DFT results

With SevenNet-l3i5 (machine-learned potential), we obtain for GdAgAl4Ge2 (space group R-3m) an elastic constant C44 of 17.35 GPa, a Poisson's ratio (Hill average) of 0.401, a longitudinal speed of sound in a polycrystal of 4.500 km/s, a transverse speed of sound in a polycrystal of 1.829 km/s and an elastic Debye temperature of 225.8 K.
With PET-OMat-S (machine-learned potential), we obtain for Ti₄WC₂N₃ (space group R3m) an elastic constant C44 of 177.0 GPa, a Poisson's ratio (Hill average) of 0.258, a longitudinal speed of sound in a polycrystal of 7.982 km/s, a transverse speed of sound in a polycrystal of 4.556 km/s and an elastic Debye temperature of 700.1 K.